First-principles data

Within PBE0, rubidium aluminium molybdate (P$\bar{3}$m1) is found to have a PBE0 band gap of 6.20 eV.